First-principles data

Formula & System & Method & Remark & Result \\
\hline
amorphous-phase InGaZnO$_{4}$ & In atom (bonded to 5 O; to 6 O without the defect; 2.43 Å from the defect) at an O vacancy (charge +2; the missing O was bonded to 2 In and 2 Zn; nearest metals Zn at 2.2 Å, In at 2.4 Å, In at 2.4 Å, Ga at 3.0 Å and Zn at 3.5 Å) & HSE06 on r²SCAN geometries & such values missed their lab check, which had only other elements; a learned potential made the glass; includes a lasting rearrangement of the glass & ¹¹⁵In NQCC (C_Q) 171 MHz \\
amorphous phase of In-Ga-Zn-O with 3:1:2 cation stoichiometry & In atom (bonded to 5 O; 3.89 Å from the defect) at an O vacancy (charge 0; the missing O was bonded to 1 In, 2 Ga and 1 Zn; nearest metals In at 1.7 Å, Ga at 2.0 Å, Zn at 2.1 Å, Ga at 2.2 Å and In at 3.7 Å) & HSE06 on r²SCAN geometries & such values missed their lab check, which had only other elements; a learned potential made the glass; it may ionize in a larger cell & ¹¹⁵In NQCC (C_Q) 98 MHz \\
amorphous phase of In-Ga-Zn-O with 5:1:3 cation stoichiometry & In atom (bonded to 6 O at 2.10 to 2.52 Å), defect-free, quenched sample 1 & HSE06 on r²SCAN geometries & such values missed their lab check, which had only other elements; a learned potential made the glass & ¹¹⁵In NQCC (C_Q) 271 MHz \\
amorphous phase of In-Ga-Zn-O with 2:1:1 cation stoichiometry & In atom (bonded to 6 O; 2.61 Å from the defect) at interstitial H (charge -1; as a hydroxyl; nearest metals In at 2.6 Å, In at 2.6 Å, Ga at 2.6 Å, In at 3.0 Å and In at 3.1 Å) & DFT-r2SCAN & such values missed their lab check, which had only other elements; a learned potential made the glass; it may ionize in a larger cell; metals trap two of the electrons, and in HSE06 such forms are almost never as stable as charge +1; includes a lasting rearrangement of the glass & ¹¹⁵In NQCC (C_Q) 195 MHz; asymmetry η$_{Q}$ of the quadrupole coupling tensor 0.10 \\